At the HSE06 hybrid DFT level, Be on Al's site next to Y on Al's site in wurtzite AlN (space group P63mc) (charge 0, spin 1/2, about C1 symmetry, nucleus: N with 1 Be at 1.83 Å, 2 Al at 1.92 to 1.94 Å and 1 Y at 2.19 Å, with the most spin) shows a ¹⁴N A-tensor eigenvalue of smallest magnitude of 1.50 MHz, an intermediate-magnitude principal value of the ¹⁴N hyperfine tensor of 1.61 MHz, a largest-magnitude principal component of the nitrogen-14 hyperfine interaction of 99.4 MHz and a core-polarization contribution to the ¹⁴N isotropic hyperfine coupling constant of -32.6 MHz.
According to HSE06 hybrid DFT, a pair made of gallium-site cadmium and a gallium interstitial (Cd$_{\mathrm{Ga}}$–Ga$_{\mathrm{i}}$) in GaN (charge +1, spin 1/2, about Cs symmetry, nucleus: N with 4 Ga at 1.94 to 1.95 Å, 4.88 Å from the atom with the most spin) (remark: this charge is never the stable one) has a ¹⁴N A-tensor eigenvalue of smallest magnitude of 3.37 MHz, an intermediate-magnitude principal value of the ¹⁴N hyperfine tensor of 3.38 MHz, a largest-magnitude principal component of the nitrogen-14 hyperfine interaction of 4.39 MHz and a core-polarization contribution to the ¹⁴N isotropic hyperfine coupling constant of -0.27 MHz.
At the HSE06 hybrid DFT level, a pair made of oxygen-site nitrogen and lanthanum-site silicon (N$_{\mathrm{O}}$–Si$_{\mathrm{La}}$) in hexagonal La$_{2}$O$_{3}$ (space group P-3m1) (charge +1, spin 1/2, on the O site with 6 La at a mean 2.73 Å, about Cs symmetry, nucleus: N with 5 La at 2.41 to 2.75 Å, part of the defect and with the most spin) (remark: this charge is never the stable one) shows a ¹⁴N A-tensor eigenvalue of smallest magnitude of -19.8 MHz, an intermediate-magnitude principal value of the ¹⁴N hyperfine tensor of -20.1 MHz, a largest-magnitude principal component of the nitrogen-14 hyperfine interaction of 91.1 MHz and a core-polarization contribution to the ¹⁴N isotropic hyperfine coupling constant of -38.8 MHz.